Computed values

crystal & symmetry & theory & result \\
\hline
Ag2GaAlTe4 & I-4 & r2SCAN+rVV10 & mean on-site interatomic force constant (IFC) for Ag 53 N/m; mean on-site interatomic force constant (IFC) for Ga 125 N/m; mean on-site interatomic force constant (IFC) for Al 135 N/m; mean on-site interatomic force constant (IFC) for Te 121 N/m \\
trigonal SrTiTeO6 & P312, #149 & r²SCAN & mean on-site interatomic force constant (IFC) for Sr 94 N/m; mean on-site interatomic force constant (IFC) for Ti 360 N/m; mean on-site interatomic force constant (IFC) for Te 746 N/m; mean on-site interatomic force constant (IFC) for O 230 N/m \\